germanium(IV) bromide in No. 215 | LAK | theoretical band gap 2.91 eV
W₂S₃Se, 2D sheet, +1% biaxial strain in its plane | DFT (PBE) | theoretical band gap 1.57 eV